compound; symmetry; system; theory; remark; result
Ti3Zn2Ga; P4/mmm; +1.5% biaxial strain in the (001) plane, other dimensions held; PET-OMat-S (machine-learned potential); without LO-TO splitting; highest phonon wavenumber at q = 0 (without LO–TO splitting) 236 cm^-1
HfGeO4; I41/a; +2.4% biaxial strain in the (001) plane, other dimensions held; HSE06 hybrid DFT; -; calculated band gap 5.80 eV